First-principles data

formula; case; functional; remark; result
pair of neutral Sb and Bi atoms in vacuum; zero of energy at infinitely separated atoms, lowest electronic state obtained; scalar-relativistic PBE0; "not checked against measurements; lacks spin-orbit coupling, which matters here"; "interaction energy ΔE_int at 1.2 Å 155.3 eV; interaction energy ΔE_int at 1.3 Å 101.6 eV; interaction energy ΔE_int at 1.4 Å 66.98 eV; interaction energy ΔE_int at 1.5 Å 44.19 eV; interaction energy ΔE_int at 1.6 Å 28.87 eV; interaction energy ΔE_int at 1.8 Å 11.21 eV"
pair of neutral Sn and Ba atoms in vacuum; zero of energy at infinitely separated atoms, lowest electronic state obtained; scalar-relativistic LDA; not checked against measurements; "interaction energy ΔE_int at 2.4 Å -0.231 eV; interaction energy ΔE_int at 2.6 Å -1.107 eV; interaction energy ΔE_int at 2.8 Å -1.623 eV"
pair of neutral S and Xe atoms in vacuum; zero of energy at infinitely separated atoms, lowest electronic state obtained; scalar-relativistic LDA; not checked against measurements; "interaction energy ΔE_int at 2 Å 1.134 eV; interaction energy ΔE_int at 2.2 Å -0.078 eV; interaction energy ΔE_int at 2.4 Å -0.290 eV; interaction energy ΔE_int at 2.6 Å -0.104 eV; interaction energy ΔE_int at 2.8 Å -0.142 eV; interaction energy ΔE_int at 3 Å -0.214 eV"
pair of neutral Li and Al atoms in vacuum; zero of energy at infinitely separated atoms, lowest electronic state obtained; scalar-relativistic ωB97M-V; not checked against measurements; "interaction energy ΔE_int at 1.2 Å 8.558 eV; interaction energy ΔE_int at 1.3 Å 6.357 eV; interaction energy ΔE_int at 1.4 Å 4.686 eV; interaction energy ΔE_int at 1.5 Å 3.391 eV; interaction energy ΔE_int at 1.6 Å 2.385 eV; interaction energy ΔE_int at 1.8 Å 1.041 eV"
pair of neutral O and Na atoms in vacuum; zero of energy at infinitely separated atoms, lowest electronic state obtained; scalar-relativistic PBE0; not checked against measurements; "interaction energy ΔE_int at 0.07 Å 11403.7 eV; interaction energy ΔE_int at 0.1 Å 6768.4 eV; interaction energy ΔE_int at 0.125 Å 4746.6 eV; interaction energy ΔE_int at 0.15 Å 3497.2 eV; interaction energy ΔE_int at 0.2 Å 2114.4 eV; interaction energy ΔE_int at 0.25 Å 1387.7 eV"
an isolated pair of neutral Co and Ta atoms; lowest electronic state found, relative to the separate atoms; scalar-relativistic LDA; not checked against measurements; "interaction energy ΔE_int at 0.3 Å 10722.1 eV; interaction energy ΔE_int at 0.35 Å 7083.6 eV; interaction energy ΔE_int at 0.4 Å 4770.9 eV; interaction energy ΔE_int at 0.45 Å 3310.4 eV; interaction energy ΔE_int at 0.5 Å 2362.3 eV; interaction energy ΔE_int at 0.6 Å 1263.0 eV"
pair of neutral Se and Rb atoms in vacuum; zero of energy at infinitely separated atoms, lowest electronic state obtained; scalar-relativistic MP2; not checked against measurements; "interaction energy ΔE_int at 0.35 Å 5465.6 eV; interaction energy ΔE_int at 0.4 Å 3803.7 eV; interaction energy ΔE_int at 0.45 Å 2716.4 eV; interaction energy ΔE_int at 0.5 Å 2010.7 eV; interaction energy ΔE_int at 0.6 Å 1118.2 eV; interaction energy ΔE_int at 0.7 Å 631.7 eV"
pair of neutral Tc and Bi atoms in vacuum; zero of energy at infinitely separated atoms, lowest electronic state obtained; scalar-relativistic CCSD(T); "not checked against measurements; lacks spin-orbit coupling, which matters here"; "interaction energy ΔE_int at 2.2 Å -0.389 eV; interaction energy ΔE_int at 2.4 Å -1.306 eV"
an isolated pair of neutral Mn and Co atoms; lowest electronic state found, relative to the separate atoms; scalar-relativistic MP2; "not checked against measurements; far from CCSD(T), as second order isn't enough"; "interaction energy ΔE_int at 1.1 Å 29.04 eV; interaction energy ΔE_int at 1.2 Å 13.55 eV; interaction energy ΔE_int at 1.3 Å 4.348 eV"
an isolated pair of neutral N and As atoms; lowest electronic state found, relative to the separate atoms; scalar-relativistic CCSD(T); "not checked against measurements; less sure, as one determinant describes the pair poorly"; interaction energy ΔE_int at 0.45 Å 655.3 eV
pair of neutral In and Tl atoms in vacuum; zero of energy at infinitely separated atoms, lowest electronic state obtained; scalar-relativistic LDA; not checked against measurements; "interaction energy ΔE_int at 0.4 Å 8634.1 eV; interaction energy ΔE_int at 0.45 Å 6033.8 eV; interaction energy ΔE_int at 0.5 Å 4365.9 eV; interaction energy ΔE_int at 0.6 Å 2452.8 eV; interaction energy ΔE_int at 0.7 Å 1419.1 eV; interaction energy ΔE_int at 0.8 Å 844.1 eV"
an isolated pair of neutral C and Zr atoms; lowest electronic state found, relative to the separate atoms; scalar-relativistic LDA; not checked against measurements; "interaction energy ΔE_int at 0.4 Å 974.9 eV; interaction energy ΔE_int at 0.45 Å 704.3 eV; interaction energy ΔE_int at 0.5 Å 521.8 eV; interaction energy ΔE_int at 0.6 Å 302.1 eV; interaction energy ΔE_int at 0.7 Å 178.7 eV; interaction energy ΔE_int at 0.8 Å 104.1 eV"
pair of neutral K and Pd atoms in vacuum; zero of energy at infinitely separated atoms, lowest electronic state obtained; scalar-relativistic ωB97M-V; not checked against measurements; "interaction energy ΔE_int at 0.25 Å 9172.1 eV; interaction energy ΔE_int at 0.3 Å 6119.5 eV; interaction energy ΔE_int at 0.35 Å 4168.9 eV; interaction energy ΔE_int at 0.4 Å 2905.8 eV; interaction energy ΔE_int at 0.45 Å 2094.8 eV; interaction energy ΔE_int at 0.5 Å 1549.3 eV"
pair of neutral Kr and Ag atoms in vacuum; zero of energy at infinitely separated atoms, lowest electronic state obtained; scalar-relativistic CCSD(T); not checked against measurements; interaction energy ΔE_int at 3 Å 0.091 eV
an isolated pair of neutral Cs and La atoms; lowest electronic state found, relative to the separate atoms; scalar-relativistic r²SCAN; "not checked against measurements; r2SCAN's free La atom has a configuration that isn't the lowest in CCSD(T)"; "interaction energy ΔE_int at 2 Å 11.94 eV; interaction energy ΔE_int at 2.2 Å 5.732 eV; interaction energy ΔE_int at 2.4 Å 2.519 eV; interaction energy ΔE_int at 2.6 Å 0.911 eV; interaction energy ΔE_int at 2.8 Å 0.115 eV; interaction energy ΔE_int at 3 Å -0.259 eV"
pair of neutral O and Ni atoms in vacuum; zero of energy at infinitely separated atoms, lowest electronic state obtained; scalar-relativistic ωB97M-V; not checked against measurements; "interaction energy ΔE_int at 0.4 Å 883.3 eV; interaction energy ΔE_int at 0.45 Å 610.5 eV; interaction energy ΔE_int at 0.5 Å 427.8 eV; interaction energy ΔE_int at 0.6 Å 221.2 eV; interaction energy ΔE_int at 0.7 Å 122.1 eV; interaction energy ΔE_int at 0.8 Å 70.14 eV"
pair of neutral Zn and Ge atoms in vacuum; zero of energy at infinitely separated atoms, lowest electronic state obtained; scalar-relativistic ωB97M-V; not checked against measurements; "interaction energy ΔE_int at 0.25 Å 9821.5 eV; interaction energy ΔE_int at 0.3 Å 6464.9 eV; interaction energy ΔE_int at 0.35 Å 4300.5 eV; interaction energy ΔE_int at 0.4 Å 2919.6 eV; interaction energy ΔE_int at 0.45 Å 2062.3 eV; interaction energy ΔE_int at 0.5 Å 1507.3 eV"
pair of neutral Mg and Hg atoms in vacuum; zero of energy at infinitely separated atoms, lowest electronic state obtained; scalar-relativistic CCSD(T); not checked against measurements; "interaction energy ΔE_int at 0.6 Å 803.7 eV; interaction energy ΔE_int at 0.7 Å 479.3 eV; interaction energy ΔE_int at 0.8 Å 301.4 eV; interaction energy ΔE_int at 0.9 Å 195.5 eV; interaction energy ΔE_int at 1 Å 127.4 eV; interaction energy ΔE_int at 1.1 Å 83.61 eV"
an isolated pair of neutral Kr and Bi atoms; lowest electronic state found, relative to the separate atoms; scalar-relativistic ωB97M-V; "not checked against measurements; lacks spin-orbit coupling, which matters here"; "interaction energy ΔE_int at 1.1 Å 185.7 eV; interaction energy ΔE_int at 1.2 Å 125.9 eV; interaction energy ΔE_int at 1.3 Å 86.90 eV; interaction energy ΔE_int at 1.4 Å 60.61 eV; interaction energy ΔE_int at 1.5 Å 42.53 eV; interaction energy ΔE_int at 1.6 Å 29.95 eV"
pair of neutral As and Ag atoms in vacuum; zero of energy at infinitely separated atoms, lowest electronic state obtained; scalar-relativistic CCSD(T); not checked against measurements; "interaction energy ΔE_int at 0.8 Å 449.5 eV; interaction energy ΔE_int at 0.9 Å 282.7 eV; interaction energy ΔE_int at 1 Å 175.2 eV; interaction energy ΔE_int at 1.1 Å 108.1 eV; interaction energy ΔE_int at 1.2 Å 67.08 eV; interaction energy ΔE_int at 1.3 Å 41.82 eV"
an isolated pair of neutral He and Co atoms; lowest electronic state found, relative to the separate atoms; scalar-relativistic ωB97M-V; not checked against measurements; "interaction energy ΔE_int at 0.6 Å 67.81 eV; interaction energy ΔE_int at 0.7 Å 40.13 eV; interaction energy ΔE_int at 0.8 Å 23.96 eV; interaction energy ΔE_int at 0.9 Å 14.32 eV; interaction energy ΔE_int at 1 Å 8.620 eV; interaction energy ΔE_int at 1.1 Å 5.314 eV"
pair of neutral S and Au atoms in vacuum; zero of energy at infinitely separated atoms, lowest electronic state obtained; scalar-relativistic CCSD(T); not checked against measurements; "interaction energy ΔE_int at 1.6 Å 5.321 eV; interaction energy ΔE_int at 1.8 Å -0.188 eV; interaction energy ΔE_int at 2 Å -2.094 eV"
an isolated pair of neutral Be and Na atoms; lowest electronic state found, relative to the separate atoms; scalar-relativistic Hartree-Fock; not checked against measurements; "interaction energy ΔE_int at 0.6 Å 92.84 eV; interaction energy ΔE_int at 0.7 Å 55.65 eV; interaction energy ΔE_int at 0.8 Å 35.00 eV; interaction energy ΔE_int at 0.9 Å 23.26 eV; interaction energy ΔE_int at 1 Å 16.39 eV; interaction energy ΔE_int at 1.1 Å 12.18 eV"
an isolated pair of neutral Be and Ta atoms; lowest electronic state found, relative to the separate atoms; scalar-relativistic PBE0; "not checked against measurements; lacks spin-orbit coupling, which matters here"; interaction energy ΔE_int at 2.2 Å -1.211 eV
pair of neutral Na and Ar atoms in vacuum; zero of energy at infinitely separated atoms, lowest electronic state obtained; scalar-relativistic Hartree-Fock; not checked against measurements; "interaction energy ΔE_int at 0.125 Å 10084.2 eV; interaction energy ΔE_int at 0.15 Å 7410.3 eV; interaction energy ΔE_int at 0.2 Å 4327.7 eV; interaction energy ΔE_int at 0.25 Å 2720.3 eV; interaction energy ΔE_int at 0.3 Å 1825.2 eV; interaction energy ΔE_int at 0.35 Å 1297.2 eV"
an isolated pair of neutral Li and As atoms; lowest electronic state found, relative to the separate atoms; scalar-relativistic LDA; not checked against measurements; "interaction energy ΔE_int at 1.4 Å 4.098 eV; interaction energy ΔE_int at 1.5 Å 2.604 eV; interaction energy ΔE_int at 1.6 Å 1.188 eV; interaction energy ΔE_int at 1.8 Å -0.482 eV; interaction energy ΔE_int at 2 Å -1.535 eV"
pair of neutral Ca and La atoms in vacuum; zero of energy at infinitely separated atoms, lowest electronic state obtained; scalar-relativistic PBE0; not checked against measurements; "interaction energy ΔE_int at 2 Å 4.277 eV; interaction energy ΔE_int at 2.2 Å 1.875 eV; interaction energy ΔE_int at 2.4 Å 0.756 eV; interaction energy ΔE_int at 2.6 Å 0.045 eV; interaction energy ΔE_int at 2.8 Å -0.345 eV"
pair of neutral F and Xe atoms in vacuum; zero of energy at infinitely separated atoms, lowest electronic state obtained; scalar-relativistic PBE0; not checked against measurements; "interaction energy ΔE_int at 0.5 Å 949.9 eV; interaction energy ΔE_int at 0.6 Å 545.5 eV; interaction energy ΔE_int at 0.7 Å 335.1 eV; interaction energy ΔE_int at 0.8 Å 211.3 eV; interaction energy ΔE_int at 0.9 Å 130.8 eV; interaction energy ΔE_int at 1 Å 79.68 eV"
pair of neutral Mg and Cu atoms in vacuum; zero of energy at infinitely separated atoms, lowest electronic state obtained; scalar-relativistic r²SCAN; not checked against measurements; "interaction energy ΔE_int at 1.6 Å 3.278 eV; interaction energy ΔE_int at 1.8 Å 0.672 eV; interaction energy ΔE_int at 2 Å -0.571 eV; interaction energy ΔE_int at 2.2 Å -1.093 eV"
an isolated pair of neutral Sr and Tl atoms; lowest electronic state found, relative to the separate atoms; scalar-relativistic CCSD(T); not checked against measurements; interaction energy ΔE_int at 1 Å 276.3 eV
an isolated pair of neutral Ar and V atoms; lowest electronic state found, relative to the separate atoms; scalar-relativistic LDA; not checked against measurements; "interaction energy ΔE_int at 0.5 Å 861.5 eV; interaction energy ΔE_int at 0.6 Å 512.0 eV; interaction energy ΔE_int at 0.7 Å 310.4 eV; interaction energy ΔE_int at 0.8 Å 185.0 eV; interaction energy ΔE_int at 0.9 Å 113.9 eV; interaction energy ΔE_int at 1 Å 75.13 eV"
pair of neutral Na and P atoms in vacuum; zero of energy at infinitely separated atoms, lowest electronic state obtained; scalar-relativistic ωB97M-V; not checked against measurements; "interaction energy ΔE_int at 0.8 Å 96.69 eV; interaction energy ΔE_int at 0.9 Å 60.77 eV; interaction energy ΔE_int at 1 Å 39.82 eV; interaction energy ΔE_int at 1.1 Å 27.06 eV; interaction energy ΔE_int at 1.2 Å 18.94 eV; interaction energy ΔE_int at 1.3 Å 13.54 eV"